GaIn5TeSe5 in Cm, monoclinic, isolated sheet, 2 layers by HISS => average electron effective mass 0.17 m_0
diamond (C), substitutional chlorine (Cl_C), 1 in 54 by r²SCAN (remark: doubtful: the moment doesn't fit the electron count, so bands are partly filled on this k-mesh) => calculated maximum gap around the Fermi energy 1.457 eV, calculated occupied-unoccupied gap 0.000 eV [experiment: undoped C (diamond II, Fd-3m): band gap 5.47 eV]
InSbSe, isolated sheet by GGA-PBEsol (remark: doubtful) => conduction band minimum below the vacuum level 3.84 eV
CoHfGe(001) in Pnma, orthorhombic, 14.2 Å film by HSE => DOS near EF (about ±0.2 eV) 0.510 states/eV per atom
InCuCoNb in F-43m, cubic, ruthenium substitutional on cobalt (Ru_Co), 1 in 8 by r²SCAN => calculated occupied-unoccupied gap 0.000 eV
AgYSrSe3 in Cmcm, orthorhombic, bromine substitutional on selenium (Br_Se) (5-fold site), 1 in 18 by GGA-PBEsol => substitutional energy 0.57 eV
PNF2 in Cmc2_1, orthorhombic, tin substitutional on phosphorus (Sn_P), 1 in 8 by rVV10 => cell spin magnetic moment 1 Bohr magnetons, largest atomic spin magnetic moment 0.269 Bohr magnetons
InTi6Sb2 in P-62m, hexagonal by SCAN => DOS near EF (about ±0.4 eV) 0.741 states/eV per atom